Calculated properties

A step running parallel to [011] on Al-terminated (100) terraces of nickel monoaluminide (No. 221) (unreconstructed, one layer high, from the vicinal (2 -1 1) surface with terraces 4.0 Å wide, second lowest-energy edge termination in PBEsol at midway chemical potentials, whose least coordinated atom is Ni with 8 neighbours, with 1 fewer Al atom per period than the crystal and its terraces would have) was studied in r2SCAN+rVV10 on rescaled PBEsol geometries (remark: this method missed its lab check), where its step formation energy per period (chemical potentials midway between the pure elements' limits) equals 606 meV, its step formation energy per length (chemical potentials midway between the pure elements' limits) equals 150.1 meV/Å, its step formation energy per period (Ni-rich, at pure Ni's chemical potential) equals -82 meV and its step formation energy per period (Al-rich, at pure Al's chemical potential) equals 1295 meV.
The [001]-oriented step edge on the (110) face of wolfram (No. 229) (vicinal model: unreconstructed (310), single-height steps, terrace width = 4.5 Å) was studied in RPBE on rescaled PBEsol geometries (remark: the same calculation in r2SCAN+rVV10 missed its lab check), where its step formation energy per period equals 817 meV and its step formation energy per length equals 255.4 meV/Å.
Within RPBE on rescaled PBEsol geometries, the A-type step on the (111) surface of copper (No. 225) (vicinal model: unreconstructed (112), single-height steps, terrace width = 5.8 Å) (remark: the same calculation in r2SCAN+rVV10 missed its lab check) is found to have a step formation energy per period of 237 meV and a step formation energy per length of 91.0 meV/Å.
The step along the [01-1] direction, of the type produced by an offcut toward (111), on the (211)-oriented surface of molybdenum (No. 229) (vicinal model: unreconstructed (322), single-height steps, terrace width = 9.0 Å) was studied in PBEsol (remark: the same calculation in r2SCAN+rVV10 missed its lab check; depends on the convention for the terraces' area, here their perpendicular projection), where its step formation energy per period equals 345 meV and its step formation energy per length equals 78.0 meV/Å.
Within LDA on rescaled PBEsol geometries, the A-type step on the (111) surface of cobalt disilicide (CaF2-type, no reconstruction, vicinal (223) with 15.2 Å wide terraces ending in a complete Si-Co-Si trilayer, step one trilayer high, 2nd-lowest-energy edge (PBEsol, mid-range μ), stoichiometric, minimum edge CN = 5 on Si) (remark: the same calculation in r2SCAN+rVV10 missed its lab check) is found to have a step formation energy per period of 1272 meV and a step formation energy per length of 340.3 meV/Å.
The step along the [1-210] direction, of the type produced by an offcut toward (10-10), on the (10-11)-oriented surface of elemental ruthenium (No. 194) (monolayer-high step on the unreconstructed (30-32) vicinal surface, 13.4 Å wide terraces with closely spaced top two planes, PBEsol minimum-energy edge termination with 8-fold coordinated Ru as its least coordinated atom) was studied in PBEsol (remark: the same calculation in r2SCAN+rVV10 missed its lab check; depends on the convention for the terraces' area, here their perpendicular projection), where its step formation energy per period equals 300 meV and its step formation energy per length equals 111.5 meV/Å.
The step along [3-31] on the (110) surface of WSi2 (C11b structure, unreconstructed, one layer high, from the vicinal (2 1 -3) surface with terraces 3.4 Å wide) was studied in PBEsol (remark: the same calculation in r2SCAN+rVV10 missed its lab check), where its step formation energy per period equals 1364 meV and its step formation energy per length equals 173.9 meV/Å.
The [011]-oriented step edge on the (100) face of titanium(III) nitride (No. 225) (single-height step on vicinal (9 -1 1) with 13.4 Å wide terraces, no reconstruction, PBEsol lowest-energy edge at midpoint chemical potentials, minimum coordination number 3 at N, 0.5 extra N atoms per repeat unit with respect to the bulk and terraces) was studied in r2SCAN+rVV10 on rescaled PBEsol geometries (remark: this method missed its lab check), where its step formation energy per period (chemical potentials midway between the pure elements' limits) equals 819 meV, its step formation energy per length (chemical potentials midway between the pure elements' limits) equals 273.4 meV/Å, its step formation energy per period (Ti-rich, at pure Ti's chemical potential) equals 1841 meV and its step formation energy per period (N-rich, at pure N's chemical potential) equals -204 meV.
The open step edge parallel to [11-2] between (111) terraces of elemental rhodium (No. 225) (vicinal model: unreconstructed (465), single-height steps, terrace width = 13.3 Å) was studied in LDA on rescaled PBEsol geometries (remark: the same calculation in r2SCAN+rVV10 missed its lab check), where its step formation energy per period equals 1146 meV and its step formation energy per length equals 249.2 meV/Å.
The open step along [1-100] on the (0001) surface of Co (P63/mmc) (unreconstructed, one layer high, from the vicinal (1 1 -2 10) surface with terraces 6.1 Å wide, mean of two alternating steps) was studied in PBEsol (remark: the same calculation in r2SCAN+rVV10 missed its lab check), where its step formation energy per period equals 912 meV and its step formation energy per length equals 214.6 meV/Å.
Within PBEsol, the open step edge parallel to [11-2] between (111) terraces of iridium (No. 225) (vicinal model: unreconstructed (465), single-height steps, terrace width = 13.6 Å) (remark: the same calculation in r2SCAN+rVV10 missed its lab check) is found to have a step formation energy per period of 1415 meV and a step formation energy per length of 301.3 meV/Å.
Within r2SCAN+rVV10 on rescaled PBEsol geometries, the step along [1-11] on the (110) surface of Ta (Im-3m) (unreconstructed, one layer high, from the vicinal (3 2 -1) surface with terraces 6.7 Å wide) (remark: this method missed its lab check; run without spin, though a magnetic state lies lower) is found to have a step formation energy per period of 565 meV and a step formation energy per length of 197.5 meV/Å.
The step along [011] on the Al-ended (100) surface of RuAl (Pm-3m) (unreconstructed, one layer high, from the vicinal (5 -1 1) surface with terraces 10.5 Å wide, lowest-energy edge termination in PBEsol at midway chemical potentials, whose least coordinated atom is Al with 6 neighbours, stoichiometric) was studied in LDA on rescaled PBEsol geometries (remark: the same calculation in r2SCAN+rVV10 missed its lab check), where its step formation energy per period equals 1308 meV and its step formation energy per length equals 312.4 meV/Å.
The open step edge parallel to [11-2] between (111) terraces of aluminium (No. 225) (vicinal model: unreconstructed (354), single-height steps, terrace width = 11.4 Å) was studied in PBEsol (remark: the same calculation in r2SCAN+rVV10 missed its lab check), where its step formation energy per period equals 490 meV and its step formation energy per length equals 99.6 meV/Å.
The densely packed step exposing a triangular microfacet (step B) on the (111) facet of nickel disilicide (fluorite structure, unreconstructed, terrace ending in a whole Si-Ni-Si layer, one layer high, from the vicinal (110) surface with terraces 4.4 Å wide, third lowest-energy edge termination in PBEsol at midway chemical potentials, whose least coordinated atom is Si with 3 neighbours, with 1 more Si atom per period than the crystal and its terraces would have) was studied in PBEsol (remark: the same calculation in r2SCAN+rVV10 missed its lab check), where its step formation energy per period (chemical potentials midway between the pure elements' limits) equals 1453 meV, its step formation energy per length (chemical potentials midway between the pure elements' limits) equals 381.2 meV/Å, its step formation energy per period (Ni-rich, at pure Ni's chemical potential) equals 1791 meV and its step formation energy per period (Si-rich, at pure Si's chemical potential) equals 1115 meV.
Within r2SCAN+rVV10 on rescaled PBEsol geometries, the A-type step on the (111) surface of elemental lead (No. 225) (vicinal model: unreconstructed (223), single-height steps, terrace width = 14.1 Å) (remark: this method missed its lab check; not converged with the slab's thickness or the k-mesh) is found to have a step formation energy per period of 130 meV and a step formation energy per length of 37.0 meV/Å.
Within r2SCAN+rVV10 on rescaled PBEsol geometries, the [1-11]-oriented step edge on the (110) face of moly disilicide (C11b structure, unreconstructed, one layer high, from the vicinal (3 2 -1) surface with terraces 9.8 Å wide, second lowest-energy edge termination in PBEsol at midway chemical potentials, whose least coordinated atom is Si with 5 neighbours, with 1 more Si atom per period than the crystal and its terraces would have) (remark: this method missed its lab check) is found to have a step formation energy per period (chemical potentials midway between the pure elements' limits) of 883 meV, a step formation energy per length (chemical potentials midway between the pure elements' limits) of 195.6 meV/Å, a step formation energy per period (Mo-rich, at pure Mo's chemical potential) of 1251 meV and a step formation energy per period (Si-rich, at pure Si's chemical potential) of 516 meV.